Calculated properties

HfZrO4 (Pc), gallium-on-hafnium substitution paired with a lanthanum-on-hafnium substitution, polar orthorhombic phase, Hf and Zr in alternate (001) planes, charge -1, spin 1/2, about C1 symmetry, nucleus: La with 8 O at 2.31 to 2.93 Å, part of the defect, 4.48 Å from the atom with the most spin by DFT-HSE06 (remark: this charge is never the stable one) => atomic spin population (Voronoi partitioning) 0.017 electrons, PAW-sphere s spin population of the atom 0.002 electrons, p-orbital spin population in the atom's PAW sphere 0.009 electrons, d contribution to the site's PAW-sphere spin magnetisation 0.004 electrons, atomic f spin population ρf (PAW sphere) 0.003 electrons
monoclinic ZrO2 (P21/c), gold-on-zirconium substitution, spin magnetic moments of 1 and 0 μB in charge states 0 and -1, respectively by DFT-HSE06 (remark: one charge is never the lowest (negative U); such energies were too low in their lab check) => Eem for electron capture at q = 0 (vertical, if radiative) 2.69 eV
ZnTe (F-43m), in shear on (111) along [-1-12], other stresses relaxed by DFT-r2SCAN => Cauchy shear stress τ under 1.4% shear deformation 0.29 GPa, Cauchy shear stress τ under 3.5% shear deformation 0.73 GPa, Cauchy shear stress τ under 7% shear deformation 1.53 GPa, Cauchy shear stress τ under 10.5% shear deformation 2.38 GPa, Cauchy shear stress τ under 14% shear deformation 3.26 GPa, Cauchy shear stress τ under 17.5% shear deformation 4.14 GPa
the gas-phase protolysis SnCl4 + PH3 → Sn(PH2)Cl3 + HCl by PBE0-D3(BJ)//ωB97X-D3(BJ) => 298 K reaction enthalpy 16.7 kJ/mol
polar orthorhombic (Pca21) HfO2 with uncompensated vacancies on 3.12% of the O sites, (111) film at 0% biaxial strain, Hf32O62 cell, uniform polarization reversal through the tetragonal structure by DFT-PBEsol (remark: not checked against measurements) => energy barrier for polarization reversal 78.2 meV per formula unit, energy of the polarization-reversed state with respect to the starting state, for a fixed dopant arrangement 0.0 meV per formula unit, spontaneous polarisation along c, taken as half the switched charge 55.8 μC/cm²
quartz (SiO2) (P3221), osmium-on-silicon substitution, charge -1, spin 3/2, about C2 symmetry, nucleus: Os with 4 O at 1.93 to 1.94 Å, part of the defect and with the most spin by DFT-HSE06 (remark: transition-metal guests' couplings missed their lab check; much of the isotropic part may be the PAW potential's error; the PAW potential made test molecules' isotropic parts too large; the orbital term is left out, and may be large; the isotropic part lacks core polarization; in a test radical the isotropic part was over 25% off the all-electron value) => osmium-189 hyperfine tensor eigenvalue closest to zero -329 MHz, principal value of A(¹⁸⁹Os) of intermediate magnitude -333 MHz, principal ¹⁸⁹Os hyperfine coupling constant of largest magnitude -367 MHz
SiCl4* ⟶ SiCl3* + Cl* on a 4.4 nm⁻² Cl-precovered, Si-terminated Mo3Si(110) surface, in-plane cell area 1.35 nm² by rev-vdW-DF2 (remark: this method missed its lab check on clean surfaces' barriers; DFT didn't follow the whole path) => forward activation barrier from the adsorbed reactant 0.24 eV, reverse barrier height, Eb,rev, from products at infinite separation on the surface 1.57 eV
indium gallium oxide (amorphous, 3 In per 1 Ga), In atom (bonded to 6 O; 3.49 Å from the defect) at an O vacancy (charge 0; the missing O was bonded to 2 In and 1 Ga; nearest metals In at 1.9 Å, In at 2.1 Å, Ga at 2.1 Å, In at 3.4 Å and In at 3.5 Å) by LAK on r²SCAN geometries (remark: such values missed their lab check, which had only other elements; a learned potential made the glass; it may ionize in a larger cell; the sign means little, as η is near 1) => ¹¹⁵In C_Q 172 MHz
second transition state in the aqueous oxidation of the Ge-Si bond of GeH2(OH)-SiH3 (a cluster model of SiGe) by H2O2 with HF, 3 further explicit waters, etchant at 1 mol/L, its parts already together, multistep oxidation; at this point: Ge-O forms, Si-O forms, Ge-Si breaks, O-O breaks and 2 H transfers by ωB97M-V/SMD//B3LYP-D4 => Wiberg bond index (WBI) for the Ge-Si bond to the departing group 0.20, intrinsic atomic orbital (IAO) charge on the Ge center 0.23 e, q_IAO(leaving Si) 1.02 e, Wiberg bond index of the forming Ge–O bond 0.20
(0001) surface of β-Si3N4 covered with NH2 (6.0 nm⁻²) and NH (6.0 nm⁻²), reaction N-H* + Ta(OEt)5 → N-Ta(OEt)4* + EtOH (first ligand exchange), in-plane supercell area of 1.50 nm² by RPBE//r²SCAN+rVV10 (remark: not checked against measurements) => pre-reaction adsorption energy (negative = energetically favorable) 0.79 eV, ΔE_rxn (separated reactants → separated products) 0.93 eV, ΔE (separated reactants → adsorbed products, before desorption) 1.29 eV, ΔE for desorption of the volatile product -0.37 eV
Ru substituting for Si at the coincidence interface of Si-terminated CoSi2(111) with two sheets of graphene, solute coverage of one atom per 1.10 nm², surface unit cells matched 3:7, relative rotation 10.9°, 0.1% and 0.1% strain on graphene by r²SCAN+rVV10 (remark: not checked against measurements; an idealized interface, with no sites tried inside the graphene; the solute relaxes over 1 Å off that site) => E_seg at the most stable segregation site, relative to a substitutional site in bulk CoSi2 (negative if bound) -0.67 eV
3C polytype of SiC (F-43m) with sulfur substituting for 3.12% of the carbon at a dopant density of 1.5×10²¹ cm⁻³, periodic neutral impurities, r2SCAN lattice of the undoped host, spin-orbit coupling neglected by HSE06 on r²SCAN geometries (remark: not checked against measurements) => Ω_cell × rms electron–dopant matrix element Mkk′ for k and k′ 1.44 Å⁻¹ apart at 0.00 eV from the band edge 140 eV Å³
amorphous Ga-Zn oxide (Ga:Zn = 2:1), Zn atom (bonded to 5 O at 1.92 to 2.33 Å), defect-free, quenched sample 7 by LAK on r²SCAN geometries (remark: such values missed their lab check; a learned potential made the glass) => C_Q (e²qQ/h) of ⁶⁷Zn 27.4 MHz
(111)-oriented silicon with hydrogen surface termination outside the reaction site, band of the bend of SiH bonded to three Si (4 modes per cell) beside the reacting site before the step SiH2Cl2(g) → SiHCl2* + H* (at two neighbouring top atoms (bare Si and bare Si)), in-plane cell area of 1.2 nm² by DFT-PBEsol (remark: not checked against measurements) => IIR per cell (E ⊥ surface) 0.0 km/mol
bare Rh(111), band of the C-H stretch of CH bonded to two C and Ru (5 modes per cell) at the reacting site after the step RuCp2 → Ru(C5H5)* + C5H5*, 1.0 nm² cell by rev-vdW-DF2 (remark: such values missed their lab check in r2SCAN+rVV10; the product may have lower forms) => harmonic vibrational frequency (intensity-weighted average) 3152 cm-1
rhombohedral LaAlO3, aluminum vacancy, total magnetic moment 2 μB for q = +1 and 1 μB for q = 0, metastable configuration at q = 0 by DFT-HSE06 (remark: the same atoms are lower as another defect; such values missed their lab check) => ΔE_rel at q = +1, initial geometry q = 0 0.96 eV, Huang–Rhys factor in charge state +1, starting from the geometry of charge state 0 31, ħω_eff, charge state q = +1, along the +1/0 configuration coordinate 24 meV, ΔE_rel at q = 0, initial geometry q = +1 1.56 eV, Huang–Rhys factor in charge state 0, starting from the geometry of charge state +1 49, ħω_eff, charge state q = 0, along the +1/0 configuration coordinate 28 meV
Ru(0001) surface with a (2×2) overlayer of O in hcp hollows at 0.25 ML coverage, band of the antisymmetric Ru-O stretch of O bonded to three Ru and Si (one mode per cell) at the reacting site after the step SiMe3(NMe2) → SiMe3* + NMe2*, in-plane cell area of 1.0 nm² by r²SCAN+rVV10 (remark: the product may have lower forms) => mean bond distance of the stretching bonds 2.200 Å, longitudinal interatomic force constant (Cartesian IFC) of the bond 1.9 eV/Å², participation of the named motion in the band 74 %
monoclinic HfO2 (P21/c), W on Hf's site next to Zr on Hf's site, charge +2, atom: W with 7 O at 1.87 to 2.19 Å, part of the defect by HSE06 ΔSCF on r²SCAN geometries (remark: such values missed their lab check, which had only other elements) => ΔEB(W 4f) relative to W_Hf (q = +2) -0.02 eV
CH2CNH on the (111) surface of platinum by detailed balance with unit sticking on optB88-vdW//rev-vdW-DF2 (remark: the same calculation in rev-vdW-DF2 missed its lab check on binding energies) => lg(k_des/s⁻¹) at T = 200 °C -0.7, lg(k_des/s⁻¹) at T = 300 °C 2.7, lg(k_des/s⁻¹) at T = 400 °C 5.0
gallium zinc oxide (amorphous, 1 Ga per 2 Zn), O atom (bonded to 1 Ga and 2 Zn; 3.63 Å from the defect) at an O vacancy (charge 0; the missing O was bonded to 1 Ga and 2 Zn; nearest metals Zn at 1.3 Å, Ga at 1.6 Å, Zn at 2.2 Å, Zn at 3.4 Å and Ga at 3.4 Å) by HSE06 on r²SCAN geometries (remark: such values missed their lab check; a learned potential made the glass) => NQCC C_Q for ¹⁷O 5.29 MHz
hexagonal GaN (P63mc), F interstitial at a threading edge dislocation, Burgers vector 1/3⟨11-20⟩, line along [0001], glide plane (1-100), core structure: 8 ring, one defect per 10.4 Å of line by DFT-r2SCAN => distance between fluorine and its closest atom in the bulk, charge -1 1.97 Å, Löwdin partial charge of F in the bulk for the -1 charge state -0.44 e
amorphous In-Ga-Zn oxide (In:Ga:Zn = 5:1:6), O atom (bonded to 2 In and 2 Zn; 3.69 Å from the defect) at an O vacancy with one H 2.5 Å away (charge -1; as H on metal; the missing O was bonded to 3 In; the metals nearest to the vacant site are In at 1.9 Å, In at 2.2 Å, In at 2.4 Å, In at 2.5 Å and Ga at 3.6 Å) by DFT-r2SCAN (remark: not checked against measurements; a learned potential made the glass; it may ionize in a larger cell; metals trap two of the electrons, and in HSE06 such forms are almost never as stable as charge +1; includes a lasting rearrangement of the glass; without the cell's charged background, about 0.2 eV higher per unit of positive charge; with the core hole its sign may differ) => O 1s XPS binding energy shift (initial-state approximation) referenced to the mean of all O sites in the defect-free film -0.21 eV, change in the atom's initial-state O 1s binding energy on introducing the defect -0.01 eV
CH3OH* → CH2OH* + H* on Ir(111) precovered with 3.9 CO/nm², in-plane cell area 1.03 nm² by rev-vdW-DF2 => transition-state C–H bond length for the bond being broken 1.47 Å, magnitude of the imaginary frequency at the transition state in the rigid-slab approximation 793 cm-1, q_Bader(ads) at the TS 0.12 e, E_ZPE(TS) − E_ZPE(IS) -0.15 eV
bare surface of amorphous InGaZnO4, reaction N2H4 → NHNH2* + H* (dissociative adsorption), in-plane supercell area of 1.16 nm² by r²SCAN+rVV10 (remark: this method missed its lab check on barriers; a lower path may exist; one patch of a glass that a learned potential made) => intrinsic activation energy (adsorbed state to transition state) 1.02 eV, barrier height measured from the separated reactants -1.16 eV, activation barrier for the reverse reaction 0.26 eV